{"compound": "β-Si3N4", "space_group": "P63/m", "system": "Si on N's site next to Ti on Si's site, charge +1, on the N site with 3 Si at 1.73 Å", "method": "r²SCAN", "remark": "such values missed their lab check", "initial-state N 1s binding-energy shift from the perfect crystal (one atom 2.0 Å from the defect's centre) [eV]": 0.10, "initial-state N 1s binding-energy shift from the perfect crystal (one atom 2.1 Å from the defect's centre) [eV]": 0.29, "initial-state N 1s binding-energy shift from the perfect crystal (one atom 2.3 Å from the defect's centre) [eV]": 0.12, "initial-state N 1s binding-energy shift from the perfect crystal (one atom 2.7 Å from the defect's centre) [eV]": 2.45, "initial-state N 1s binding-energy shift from the perfect crystal (one atom 3.2 Å from the defect's centre) [eV]": 0.67, "initial-state N 1s binding-energy shift from the perfect crystal (one atom 3.4 Å from the defect's centre, the lower in value of 2 sorts there) [eV]": 0.80}
{"compound": "4H-SiC", "system": "oxygen-silicon pair (O_i–Si_C), C_k site, net magnetic moment 1 μB when the charge is +3 and 0 μB when it is +2", "method": "r²SCAN", "remark": "one charge is never the lowest (negative U); one charge would lose its carrier to a band; such values missed their lab check", "relaxation energy (charge +3, from the geometry of charge +2) [eV]": 0.43, "Huang Rhys factor (charge +3, from the geometry of charge +2)": 9.3, "effective phonon energy (charge +3, along the +3/+2 configuration coordinate) [meV]": 40, "relaxation energy (charge +2, from the geometry of charge +3) [eV]": 0.51, "Huang Rhys factor (charge +2, from the geometry of charge +3)": 10, "effective phonon energy (charge +2, along the +3/+2 configuration coordinate) [meV]": 43}